| Formula | System | Method | Remark | Result |
|---|---|---|---|---|
| Ti diffusing along the (11-21) grain boundary with symmetric tilt about [1-100] in hexagonal close-packed Ti | - | r2SCAN meta-GGA | this method missed its lab check; not relaxed in its magnetic state; may depend on the cell's width | minimum activation energy over directions, referenced to bulk diffusion -0.95 eV |
| diffusion of Sb along the fcc Cu Σ5 (310)[001] symmetric tilt GB | - | r2SCAN meta-GGA | this method missed its lab check; may depend on the cell's width | minimum activation energy over directions, referenced to bulk diffusion -0.27 eV; effective boundary activation energy with segregation, Qgb + E_seg, minus the bulk activation energy (lowest-Q direction) -1.27 eV |
| diffusion of Re along the fcc Ir Σ5 (210)[001] symmetric tilt GB | - | r2SCAN meta-GGA | this method missed its lab check; not relaxed in its magnetic state | minimum activation energy over directions, referenced to bulk diffusion -1.77 eV; effective boundary activation energy with segregation, Qgb + E_seg, minus the bulk activation energy (lowest-Q direction) -1.83 eV |
| Ag grain boundary diffusion along the Σ9 (221)[1-10] symmetric tilt boundary in fcc Au | - | r2SCAN meta-GGA | this method missed its lab check; may depend on the cell's width | minimum activation energy over directions, referenced to bulk diffusion -0.16 eV; effective boundary activation energy with segregation, Qgb + E_seg, minus the bulk activation energy (lowest-Q direction) -0.19 eV |
| O diffusion along the coincidence interface of Mo(110) with Ti-terminated TiN(111) | 14:13 surface unit cells, twist angle 0.8°, in-plane strain in TiN of 0.2% and -2.7% | r2SCAN meta-GGA | this method missed its lab check; an idealized interface; the saddle lies below the minimum in this method, so it's no true barrier | minimum activation energy over directions, referenced to bulk diffusion 1.77 eV; effective boundary activation energy with segregation, Qgb + E_seg, minus the bulk activation energy (lowest-Q direction) -1.58 eV |
| O diffusion along the Σ3 (110) twist grain boundary in bcc Mo | - | r2SCAN meta-GGA | this method missed its lab check; the saddle lies below the minimum in this method, so it's no true barrier | minimum activation energy over directions, referenced to bulk diffusion 0.99 eV; effective boundary activation energy with segregation, Qgb + E_seg, minus the bulk activation energy (lowest-Q direction) -0.53 eV |
| Ru self-diffusion along the Σ7 (21-30)[0001] symmetric tilt grain boundary in hcp Ru | - | DFT (PBEsol) | the same calculation in r2SCAN missed its lab check; may depend on the cell's width | minimum activation energy over directions, referenced to bulk diffusion -3.27 eV |
| migration of Ga atoms along the symmetric Σ7 [-111] tilt grain boundary on the (321) plane in fcc Al | - | RPBE | the same calculation in r2SCAN missed its lab check; may depend on the cell's width | minimum activation energy over directions, referenced to bulk diffusion -0.40 eV; effective boundary activation energy with segregation, Qgb + E_seg, minus the bulk activation energy (lowest-Q direction) -0.58 eV |